Simulation summary

Within r²SCAN, thortveitite-type Mn2P2O7 (C2/m) is found to have an average distance from the Mn site to its 6 nearest neighbors of 2.195 Å.
Within PBEsol+D3, ordered Mg0.5Cd0.25Zn0.25Te (I-42m) is found to have a formation energy per atom of -0.49 eV/atom.
Within LDA, Se (elemental selenium) (C2221) (under uniaxial strain of -3% in the [010] direction) (remark: doubtful: it relaxed to a cell whose proportions differ from the given one's by over 8%) is found to have an effective mass of electrons of 0.91 mₑ.
Within r²SCAN, B3P2As (P3m1) is found to have a direction-averaged hole mass mh (harmonic mean) of 0.252 mₑ.
wurtzite-derived zinc silicon nitride (applied [001]–[100] shear of +1.5%) was studied in mBJ, where its direction-averaged hole mass mh (harmonic mean) equals 1.357 mₑ.
Within r²SCAN, the cadmium tin antimonide CdSnSb2 (Fdd2) is found to have an average volume per atom of 35.0 Å³/atom.
Within HSE, the lead cadmium selenide Pb3Cd2Se5 (R-3m) (lattice fixed to that of Pb3Cd2S5) is found to have a calculated Eg (direct) of 0.955 eV.
intermetallic Ni8Cd (I4/mmm) was studied in SCAN+rVV10, where its total magnetic moment per atom equals 0.57 μB per atom.
Within TM, VCoSrBaO6 (F-43m) is found to have a formation energy per atom of -2.44 eV/atom.
Within GGA-PBEsol, ordered MnSe0.5Te0.5 (Pmmn) (remark: not the ground state) is found to have a D(E) averaged from about 0.2 eV below to about 0.2 eV above EF of 0.677 states/eV per atom, a spin polarization near the Fermi level of -31.28 % and a maximum local spin moment of 3.839 Bohr magnetons.
intermetallic AlCo2 (Fd-3m) was studied in r²SCAN, where its average volume per atom equals 12.2 Å³/atom.
Within GGA-PBEsol, SrSi4O9 (P-6c2) (lattice fixed to that of BaSi4O9) is found to have an elastic tensor component C33 of 288.6 GPa, an elastic tensor component C44 of 59.70 GPa, a Poisson's ratio (Voigt–Reuss–Hill average) of 0.264, a speed of sound (longitudinal, polycrystalline) of 8.049 km/s, an isotropic aggregate VS of 4.557 km/s and a Debye characteristic temperature from elastic data of 653.2 K.
Within GGA-PBEsol, NbRh2Co (Ama2) is found to have a density of 11.06 g/cm^3, an average distance from each atom to its closest neighbor of 2.596 Å, a lattice constant a of 4.311 Å, a lattice parameter b of 9.304 Å, a c-axis length of 5.355 Å and an average distance from the Nb site to its 12 nearest neighbors of 2.680 Å.
Within HSE12, intermetallic Ru7Co (Fm-3m) (-1.6% (001) biaxial strain) is found to have a calculated electronic band gap of 0.00 eV.
ZrW2S2Se4 (P3m1) was studied in r²SCAN, where its D(E) averaged from about 0.2 eV below to about 0.2 eV above EF equals 0.121 states/eV per atom.
antiperovskite SnCa3O (under uniaxial strain of -1.5% in the [111] direction) was studied in WC, where its strain energy per atom equals 2.041 meV/atom and its uniaxial stress (+ tensile, − compressive) equals -2.009 GPa.